{"formula": "Sr2SiO4", "sg": "P-3m1", "xc": "DFT-r2SCAN", "calculated least direct gap [eV]": 4.78}
{"formula": "ReLuCs2H6", "sg": "Fm-3m", "xc": "r²SCAN+rVV10", "calculated least direct gap [eV]": 0.60}
{"formula": "PbRhMgSc", "sg": "F-43m", "xc": "DFT-HSE06", "calculated least direct gap [eV]": 0.78}
{"formula": "Cr5Cs12O16F7", "sg": "C2", "xc": "r²SCAN+U", "calculated least direct gap [eV]": 2.36}
{"formula": "CaNaSb", "sg": "Pnma", "xc": "DFT-HSE06", "calculated least direct gap [eV]": 1.84}
{"formula": "ZnP2O6", "sg": "C2", "xc": "DFT-r2SCAN", "calculated least direct gap [eV]": 5.76}
{"formula": "CaCd(SeO3)2", "sg": "R-3", "xc": "DFT-r2SCAN", "calculated least direct gap [eV]": 3.47}
{"formula": "Bi2O3", "sg": "Pmc21", "case": "treated as non-magnetic", "measured": "Bi2O3 (β, tetragonal, P-421c): band gap = 2.58 eV", "xc": "DFT-r2SCAN", "calculated least direct gap [eV]": 2.32}